Computed values

SevenNet-l3i5 (machine-learned potential) run on tetragonal Cu3MoTi4 in No. 123 finished: lowest q = 0 optical phonon frequency ν_opt (minus sign if imaginary) = 73.92 1/cm
PET-OMat-S (machine-learned potential) run on trigonal Ca3S2Te in No. 164, -2.25% equibiaxial strain in (0001) finished: lowest q = 0 optical phonon frequency ν_opt (minus sign if imaginary) = 90.93 1/cm, κl,avg (300 K) = 5.674 W/(m K), in-plane (⊥ c) lattice thermal conductivity at 300 K = 6.226 W/(m K), κL,c(300 K) = 4.569 W/(m K), mean κ_lat of the monoisotopic crystal at T = 300 K = 5.851 W/(m K)
GGA-PBEsol run on Li2CdF6 in Fm-3m finished: lowest q = 0 optical phonon frequency ν_opt (minus sign if imaginary) = -224.6 1/cm
HSE run on Ca2Bi3 in Immm finished: lowest q = 0 optical phonon frequency ν_opt (minus sign if imaginary) = 34.85 1/cm
PET-OMAD-S (machine-learned potential) run on monoclinic AlBIr4Tl4 in No. 12 finished: lowest q = 0 optical phonon frequency ν_opt (minus sign if imaginary) = 54.25 1/cm
Stillinger-Weber (force field) run on tetragonal Cd2Se2TeZn in No. 119 finished: lowest q = 0 optical phonon frequency ν_opt (minus sign if imaginary) = 69.59 1/cm
PET-MAD-S 1.6 (machine-learned potential) run on tetragonal Cd4HgS4Te in No. 119 finished: lowest q = 0 optical phonon frequency ν_opt (minus sign if imaginary) = 26.44 1/cm, κl,avg (300 K) = 1.669 W/(m K), in-plane (⊥ c) lattice thermal conductivity at 300 K = 2.005 W/(m K), mean κ_lat of the monoisotopic crystal at T = 300 K = 1.690 W/(m K)
PET-OMat-S (machine-learned potential) run on trigonal Cu3In3S5Se in No. 157 finished: lowest q = 0 optical phonon frequency ν_opt (minus sign if imaginary) = 36.12 1/cm
DFT-LDA run on NiAs-type titanium monosulfide finished: lowest q = 0 optical phonon frequency ν_opt (minus sign if imaginary) = 263.2 1/cm
r²SCAN run on triclinic BrCl3CsNbO in No. 1, lattice fixed to that of CsVOBrCl3 finished: lowest q = 0 optical phonon frequency ν_opt (minus sign if imaginary) = 48.64 1/cm
MACE-MPA-0 (machine-learned potential) run on ilmenite-type calcium stannate, -3% [11-20] uniaxial strain, lateral dimensions fixed finished: lowest q = 0 optical phonon frequency ν_opt (minus sign if imaginary) = 146.0 1/cm
r²SCAN run on monoclinic Cu2NiO4Si in No. 10, uniaxial [001] strain of +0.8% finished: lowest q = 0 optical phonon frequency ν_opt (minus sign if imaginary) = 89.93 1/cm
HSE run on orthorhombic IrO4W in No. 65 finished: lowest q = 0 optical phonon frequency ν_opt (minus sign if imaginary) = 74.33 1/cm
HSE run on tetragonal Pt3V2Zn in No. 123 finished: lowest q = 0 optical phonon frequency ν_opt (minus sign if imaginary) = 68.09 1/cm
optB88-vdW run on orthorhombic Mg3SeSnTe3 in No. 25 finished: lowest q = 0 optical phonon frequency ν_opt (minus sign if imaginary) = 29.80 1/cm
SevenNet-0 (machine-learned potential) run on tetragonal Al4Ir6TaV in No. 139, uniaxial [001] strain of +1.2% finished: lowest q = 0 optical phonon frequency ν_opt (minus sign if imaginary) = 41.32 1/cm
r²SCAN run on orthorhombic Al4Ir3Pt in No. 47 finished: lowest q = 0 optical phonon frequency ν_opt (minus sign if imaginary) = 87.33 1/cm
r²SCAN run on trigonal AlIn2N3 in No. 164, 6 GPa finished: lowest q = 0 optical phonon frequency ν_opt (minus sign if imaginary) = 122.1 1/cm, κl,avg (300 K) = 11.81 W/(m K), in-plane (⊥ c) lattice thermal conductivity at 300 K = 11.31 W/(m K), κL,c(300 K) = 12.82 W/(m K), mean κ_lat of the monoisotopic crystal at T = 300 K = 11.82 W/(m K)
HSE12 run on orthorhombic molybdenum monocarbide in No. 63, 4 GPa finished: lowest q = 0 optical phonon frequency ν_opt (minus sign if imaginary) = 137.7 1/cm
PET-OMat-S (machine-learned potential) run on HfTeH2 in I4mm finished: lowest q = 0 optical phonon frequency ν_opt (minus sign if imaginary) = 132.6 1/cm
PET-OMat-S (machine-learned potential) run on tetragonal Ag2CuSn in No. 123 finished: lowest q = 0 optical phonon frequency ν_opt (minus sign if imaginary) = 55.79 1/cm
r²SCAN run on trigonal Al3AsInN3 in No. 156 finished: lowest q = 0 optical phonon frequency ν_opt (minus sign if imaginary) = 81.70 1/cm
PET-OMat-S (machine-learned potential) run on monoclinic ordered Bi2Se0.5Te2.5 in No. 12 finished: lowest q = 0 optical phonon frequency ν_opt (minus sign if imaginary) = -31.14 1/cm
GGA-PBEsol run on monoclinic Hf2HgPt2Zn in No. 12, +0.8% equibiaxial strain in (001) finished: lowest q = 0 optical phonon frequency ν_opt (minus sign if imaginary) = 52.66 1/cm